Calculated properties

formula & symmetry & case & functional & result & measured \\
\hline
Pt₂Cu₄Al₉ & P-3m1 & - & SevenNet-0 (machine-learned potential) & single-crystal elastic constant C44 22.24 GPa; Poisson's ratio from the Hill-averaged bulk and shear moduli 0.405; vL (polycrystal) 4.847 km/s; transverse wave speed cT in a polycrystalline solid 1.936 km/s; θD from the mean sound velocity 262.4 K & - \\
MnV & Pm-3m & - & DFT (r2SCAN) & single-crystal elastic constant C44 102.2 GPa; Poisson's ratio from the Hill-averaged bulk and shear moduli 0.278; vL (polycrystal) 7.655 km/s; transverse wave speed cT in a polycrystalline solid 4.247 km/s; θD from the mean sound velocity 621.3 K & - \\
V₄ZnSnC₂ & P-6m2 & - & PET-OMat-S (machine-learned potential) & single-crystal elastic constant C44 90.55 GPa; Poisson's ratio from the Hill-averaged bulk and shear moduli 0.239; vL (polycrystal) 6.307 km/s; transverse wave speed cT in a polycrystalline solid 3.695 km/s; θD from the mean sound velocity 521.2 K & - \\
Ti7Sn4 & R-3m & - & MACE-MPA-0 (machine-learned potential) & single-crystal elastic constant C44 26.96 GPa; Poisson's ratio from the Hill-averaged bulk and shear moduli 0.385; vL (polycrystal) 4.613 km/s; transverse wave speed cT in a polycrystalline solid 1.992 km/s; θD from the mean sound velocity 251.3 K & - \\
YNbCN & P-6m2 & - & PET-MAD-S 1.6 (machine-learned potential) & single-crystal elastic constant C44 125.6 GPa; Poisson's ratio from the Hill-averaged bulk and shear moduli 0.227; vL (polycrystal) 7.470 km/s; transverse wave speed cT in a polycrystalline solid 4.442 km/s; θD from the mean sound velocity 625.8 K & - \\
CdPbTe₂ & P4/mmm & - & PET-OMAD-S (machine-learned potential) & single-crystal elastic constant C44 11.24 GPa; Poisson's ratio from the Hill-averaged bulk and shear moduli 0.299; vL (polycrystal) 3.043 km/s; transverse wave speed cT in a polycrystalline solid 1.628 km/s; θD from the mean sound velocity 173.6 K & - \\
Fe₃CoNi₁₂ & P4/mmm & - & MEAM (force field) & single-crystal elastic constant C44 112.5 GPa; Poisson's ratio from the Hill-averaged bulk and shear moduli 0.286; vL (polycrystal) 6.001 km/s; transverse wave speed cT in a polycrystalline solid 3.284 km/s; θD from the mean sound velocity 487.8 K & - \\
Lu₂SiSe & R-3m & - & MACE-MPA-0 (machine-learned potential) & single-crystal elastic constant C44 63.28 GPa; Poisson's ratio from the Hill-averaged bulk and shear moduli 0.253; vL (polycrystal) 3.967 km/s; transverse wave speed cT in a polycrystalline solid 2.282 km/s; θD from the mean sound velocity 265.2 K & - \\
Mg3LaZr2 & P4/mmm & - & DFT-PBEsol & single-crystal elastic constant C44 47.33 GPa; Poisson's ratio from the Hill-averaged bulk and shear moduli 0.297; vL (polycrystal) 4.402 km/s; transverse wave speed cT in a polycrystalline solid 2.364 km/s; θD from the mean sound velocity 274.2 K & - \\
cadmium metastannate (CdSnO₃) & R32 & - & SevenNet-l3i5 (machine-learned potential) & single-crystal elastic constant C44 42.74 GPa; Poisson's ratio from the Hill-averaged bulk and shear moduli 0.360; vL (polycrystal) 5.336 km/s; transverse wave speed cT in a polycrystalline solid 2.494 km/s; θD from the mean sound velocity 350.8 K & CdSnO3 (perovskite structure, Pnma): longitudinal speed of sound = 6.33 km/s (polycrystal), transverse speed of sound = 3.38 km/s (polycrystal) \\
ordered LiMg₀.₅Cd₀.₅N & R3m & - & PET-OMat-S (machine-learned potential) & single-crystal elastic constant C44 76.62 GPa; Poisson's ratio from the Hill-averaged bulk and shear moduli 0.262; vL (polycrystal) 6.220 km/s; transverse wave speed cT in a polycrystalline solid 3.530 km/s; θD from the mean sound velocity 514.6 K & - \\
MgAuAg & I4mm & - & MACE-MPA-0 (machine-learned potential) & single-crystal elastic constant C44 42.56 GPa; Poisson's ratio from the Hill-averaged bulk and shear moduli 0.374 & - \\
Rh3Au5 & I-4m2 & - & PET-OMat-S (machine-learned potential) & single-crystal elastic constant C44 53.12 GPa; Poisson's ratio from the Hill-averaged bulk and shear moduli 0.385; vL (polycrystal) 3.631 km/s; transverse wave speed cT in a polycrystalline solid 1.573 km/s; θD from the mean sound velocity 208.0 K & - \\
Pt₄Cu₃Al & I4/mmm & - & MACE-MPA-0 (machine-learned potential) & single-crystal elastic constant C44 97.60 GPa; Poisson's ratio from the Hill-averaged bulk and shear moduli 0.339; vL (polycrystal) 4.307 km/s; transverse wave speed cT in a polycrystalline solid 2.127 km/s; θD from the mean sound velocity 295.4 K & - \\
ordered RbK₀.₂₅Na₀.₂₅Li₀.₅Te & I-42m & keeping the Rb₄NaAgLi₂Te₄ lattice & PET-OMat-S (machine-learned potential) & single-crystal elastic constant C44 6.34 GPa; Poisson's ratio from the Hill-averaged bulk and shear moduli 0.339; vL (polycrystal) 3.018 km/s; transverse wave speed cT in a polycrystalline solid 1.490 km/s; θD from the mean sound velocity 152.8 K & - \\
CsScMnCl₆ & P312 & - & PET-OMat-S (machine-learned potential) & single-crystal elastic constant C44 5.34 GPa; Poisson's ratio from the Hill-averaged bulk and shear moduli 0.316; vL (polycrystal) 3.104 km/s; transverse wave speed cT in a polycrystalline solid 1.609 km/s; θD from the mean sound velocity 167.1 K & - \\
ordered Hg₀.₈Zn₀.₂S₀.₈Se₀.₂ & R3m & - & SevenNet-0 (machine-learned potential) & single-crystal elastic constant C44 10.26 GPa; Poisson's ratio from the Hill-averaged bulk and shear moduli 0.381; vL (polycrystal) 3.085 km/s; transverse wave speed cT in a polycrystalline solid 1.355 km/s; θD from the mean sound velocity 152.9 K & - \\
Ti₃TaTl₂C₂ & P3m1 & - & PET-MAD-S 1.6 (machine-learned potential) & single-crystal elastic constant C44 63.33 GPa; Poisson's ratio from the Hill-averaged bulk and shear moduli 0.252; vL (polycrystal) 4.650 km/s; transverse wave speed cT in a polycrystalline solid 2.677 km/s; θD from the mean sound velocity 355.6 K & - \\
Lu₂Pt₂In & P4/mbm & keeping the Y₂Pt₂In lattice & SevenNet-0 (machine-learned potential) & single-crystal elastic constant C44 26.04 GPa; Poisson's ratio from the Hill-averaged bulk and shear moduli 0.373; vL (polycrystal) 2.974 km/s; transverse wave speed cT in a polycrystalline solid 1.337 km/s; θD from the mean sound velocity 159.1 K & - \\
Zr₈In₄Zn₃Ga & I4/mmm & - & PET-OMat-S (machine-learned potential) & single-crystal elastic constant C44 68.29 GPa; Poisson's ratio from the Hill-averaged bulk and shear moduli 0.323; vL (polycrystal) 4.386 km/s; transverse wave speed cT in a polycrystalline solid 2.244 km/s; θD from the mean sound velocity 273.8 K & - \\
HfNi2Zn & P4/mmm & - & PET-OMat-S (machine-learned potential) & single-crystal elastic constant C44 57.71 GPa; Poisson's ratio from the Hill-averaged bulk and shear moduli 0.351; vL (polycrystal) 4.335 km/s; transverse wave speed cT in a polycrystalline solid 2.079 km/s; θD from the mean sound velocity 288.0 K & - \\
Zr12Al5GaN6 & P-62m & - & PET-OMat-S (machine-learned potential) & single-crystal elastic constant C44 94.21 GPa; Poisson's ratio from the Hill-averaged bulk and shear moduli 0.237; vL (polycrystal) 6.400 km/s; transverse wave speed cT in a polycrystalline solid 3.760 km/s; θD from the mean sound velocity 487.2 K & - \\
LuCr2AlO6 & R3 & on the lattice of ScCr2AlO6 & MACE-MPA-0+D3(BJ) (machine-learned potential) & single-crystal elastic constant C44 110.3 GPa; Poisson's ratio from the Hill-averaged bulk and shear moduli 0.334; vL (polycrystal) 7.461 km/s; transverse wave speed cT in a polycrystalline solid 3.729 km/s; θD from the mean sound velocity 575.7 K & - \\
Nb8Ni & I4/mmm & - & MACE-MPA-0 (machine-learned potential) & single-crystal elastic constant C44 22.20 GPa; Poisson's ratio from the Hill-averaged bulk and shear moduli 0.413; vL (polycrystal) 5.191 km/s; transverse wave speed cT in a polycrystalline solid 1.993 km/s; θD from the mean sound velocity 259.9 K & - \\